Crystal; Symmetry; Case; Functional; Remark; Result
MnP; #62; neutral Mn_P defect, 32-atom cell, P-rich; r²SCAN; doubtful: it includes the strain energy of another functional's geometry; formation energy 4.72 eV
Ba3ZrSn2O9; #164; neutral V_Sn defect, 45-atom cell, from the pure elements; GGA-PBEsol; -; formation energy 11.36 eV
IrSbS; #31; -; HSE06@PBE; -; calculated bandgap 1.18 eV
InN; F-43m; (110) surface, 14.3 Å film; GGA-PBE; -; "mean NN distance 2.156 Å; slab thickness between the outermost nuclei 12.61 Å; smallest interatomic separation 2.084 Å"
Hg2ZnTe2S; #8; -; GGA-PBE; -; "transverse wave speed c_T in a polycrystalline solid 1.562 km/s; Θ_D (elastic) 166.4 K"
InGa5Al2P6Sb2; #42; -; PET-OMat-S (machine-learned potential); -; "Hill shear modulus 37.93 GPa; Young's modulus (Voigt–Reuss–Hill average) 95.12 GPa; highest zone-center phonon frequency of the computed cell 407.5 cm^-1; formation energy referenced to the Pmm2 phases of Ga3AlP3Sb and In3AlP3Sb 1.721 meV per atom; Voigt-Reuss-Hill Poisson ratio ν_VRH 0.254; theoretical Vickers hardness (H_v, empirical model) 5.728 GPa"
Zn4Te3Se; #38; -; PBE+D3; doubtful: it includes the strain energy of another functional's geometry; formation enthalpy -0.46 eV atom⁻¹
(1 1 0) MnIrB4 surface; #25; 9.7 Å film; GGA-PBE; doubtful; average DOS within approximately ±0.2 eV of the Fermi level 0.395 states/eV per atom